First-principles data

amorphous InGaZnO_x (In/Ga/Zn molar ratio 1/4/1), O atom (bonded to 3 Ga; 2.73 Å from the defect) at an O vacancy with one H 3.1 Å away (charge -1; as H on metal; the missing O was bonded to 3 Ga; the metals nearest to the vacant site are Ga at 1.6 Å, Ga at 2.3 Å, Ga at 2.6 Å, Ga at 3.0 Å and Zn at 3.2 Å); HSE06 on r²SCAN geometries (remark: such values missed their lab check; a learned potential made the glass; it may ionize in a larger cell; metals trap two of the electrons, and in HSE06 such forms are almost never as stable as charge +1; includes a lasting rearrangement of the glass); ¹⁷O quadrupolar coupling constant C_Q 5.74 MHz